Compound & System & Theory & Remark & Electric quadrupole interaction constant C_Q(⁶⁷Zn) [MHz] \\
\hline
amorphous InGaZnO4 (cooled at 3 K/ps) & Zn atom (bonded to 4 O; 3.61 Å from the defect) at an O vacancy (charge 0; the missing O was bonded to 2 Ga and 1 Zn; nearest metals Ga at 1.4 Å, Zn at 1.4 Å, Ga at 2.1 Å, Zn at 3.5 Å and Zn at 3.6 Å) & HSE06 on r²SCAN geometries & such values missed their lab check; a learned potential made the glass & 27.2 \\